DFT results

derived from the relaxation of a second structure type (r2SCAN+rVV10) predicts that zinc blende LiF [F-43m] has an absolute DFT band gap difference from the rock-salt structure of 1.75 eV.